1. CuSn₂ (Pnma), (001) surface plane, 5.9 Å thick film: LDA density of states within about 0.2 eV of the Fermi level 0.436 states/eV per atom
2. LaYBi (I4/mmm), (001) surface, 8.9 Å film: r2SCAN density of states within about 0.2 eV of the Fermi level 0.921 states/eV per atom
3. In2Sn7 (P-31m), (10-10) surface, 9.8 Å film: HSE06 density of states within about 0.2 eV of the Fermi level 0.372 states/eV per atom
4. Pt₂Ni₃ (I4/mmm), (101) surface plane, 5.3 Å thick film: PBEsol (remark: doubtful) density of states within about 0.2 eV of the Fermi level 1.775 states/eV per atom
5. Ir₇Rh₃ (C2/m): HSE06 density of states within about 0.2 eV of the Fermi level 0.782 states/eV per atom
6. MgY2Ag (P4/mmm), (110) surface, 10.4 Å film: r²SCAN+SOC density of states within about 0.2 eV of the Fermi level 0.989 states/eV per atom
7. Mn₃Co (Fm3̄m), (110) surface plane, 7.9 Å thick film: r²SCAN+rVV10 density of states within about 0.2 eV of the Fermi level 0.578 states/eV per atom, spin polarisation near the Fermi level -41.26 %, largest spin moment on one atom 3.969 μB
8. Ni2CuAl4 (Amm2): MS1 density of states within about 0.2 eV of the Fermi level 0.342 states/eV per atom
9. MgAgCu2 (I-4m2), (100) surface, 3.8 Å film: PBEsol density of states within about 0.2 eV of the Fermi level 0.408 states/eV per atom
10. Sc₂Rh₆B (Fm3̄m), (111) surface plane, 4.6 Å thick film: HSEsol density of states within about 0.2 eV of the Fermi level 0.618 states/eV per atom
11. NiAgCu₂ (I4/mmm), (100) surface plane, 3.7 Å thick film: r2SCAN density of states within about 0.2 eV of the Fermi level 0.536 states/eV per atom
12. CrWN₂ (R3m), (112̄0) surface plane, 4.3 Å thick film: vdW-DF-cx (remark: not the ground state) density of states within about 0.2 eV of the Fermi level 0.796 states/eV per atom, spin polarisation near the Fermi level -8.47 %, largest spin moment on one atom 3.104 μB
13. Ba₂Pd₆SiAs (R3̄m): r²SCAN+SOC density of states within about 0.2 eV of the Fermi level 0.405 states/eV per atom
14. Fe₅Ir (P4/mmm): r2SCAN density of states within about 0.2 eV of the Fermi level 0.491 states/eV per atom, spin polarisation near the Fermi level -37.70 %, largest spin moment on one atom 3.092 μB
15. CrAl₁₂, film with its surfaces parallel to the (001) planes, thickness ≈ 8 Å, Si substituted for the outermost Al: PBEsol density of states within about 0.2 eV of the Fermi level 0.545 states/eV per atom
16. NbPdGa (I4mm), (110) surface plane, 10.2 Å thick film: PBEsol density of states within about 0.2 eV of the Fermi level 0.593 states/eV per atom
17. Mo, film with its surfaces parallel to the (001) planes, ca. 8 Å thick: HSE06 density of states within about 0.2 eV of the Fermi level 0.613 states/eV per atom
18. TaV2Si6 (C222), (001) surface, 12.8 Å film: LDA density of states within about 0.2 eV of the Fermi level 0.603 states/eV per atom
19. IrSn₄, film with its surfaces parallel to the (100) planes, ca. 13 Å thick: r2SCAN (remark: doubtful) density of states within about 0.2 eV of the Fermi level 0.495 states/eV per atom
20. NpS2 (P4/nmm): HSE06 density of states within about 0.2 eV of the Fermi level 0.262 states/eV per atom, spin polarisation near the Fermi level 45.54 %, largest spin moment on one atom 3.515 μB
21. VCo₃, film with its surfaces parallel to the (0001) planes, thickness ≈ 14 Å, Ru substituted for the outermost Co: optB88-vdW density of states within about 0.2 eV of the Fermi level 1.200 states/eV per atom
22. Y₄PdZn₂Al (R3̄m), (101̄0) surface plane, 7.2 Å thick film: SOGGA density of states within about 0.2 eV of the Fermi level 0.934 states/eV per atom
23. Pd2AuIn2, (100) film, about 11 Å thick (on the ordered crystal's own axes), with Cu for the outermost In: PBEsol density of states within about 0.2 eV of the Fermi level 0.378 states/eV per atom
24. Hf₂Mo₃Si₄ (P2₁/c), (010) surface plane, 10.0 Å thick film: rev-vdW-DF2 density of states within about 0.2 eV of the Fermi level 0.547 states/eV per atom
25. Sc₃Ir₂Ga₄ (C2/m): PBEsol density of states within about 0.2 eV of the Fermi level 0.499 states/eV per atom, shear modulus (Hill average) 57.49 GPa, Young's modulus (Hill average) 149.7 GPa, Poisson's ratio (Hill average) 0.302, longitudinal speed of sound in a polycrystal 4.790 km/s, transverse speed of sound in a polycrystal 2.550 km/s
26. TiCuAl (P6̄m2), (112̄0) surface plane, 4.2 Å thick film: r2SCAN density of states within about 0.2 eV of the Fermi level 1.132 states/eV per atom
27. PbCdSnTe₃ (Imm2): BEEF-vdW density of states within about 0.2 eV of the Fermi level 0.167 states/eV per atom
28. Ag₃Ga₂ (R3̄), (0001) surface plane, 10.7 Å thick film: r2SCAN density of states within about 0.2 eV of the Fermi level 0.274 states/eV per atom
29. ScRhAu₂ (I4/mmm), (100) surface plane, 9.7 Å thick film: mTASK density of states within about 0.2 eV of the Fermi level 0.460 states/eV per atom
30. Zr₃FeN (Cmcm): LDA density of states within about 0.2 eV of the Fermi level 0.781 states/eV per atom
31. V2IrTe6 (C2/m), (100) surface, 9.6 Å film: LDA density of states within about 0.2 eV of the Fermi level 0.867 states/eV per atom, spin polarisation near the Fermi level 67.52 %, largest spin moment on one atom 1.570 μB
32. Au₂Al, film with its surfaces parallel to the (110) planes, thickness ≈ 8 Å, Mg substituted for the outermost Al: r2SCAN (remark: doubtful) density of states within about 0.2 eV of the Fermi level 0.262 states/eV per atom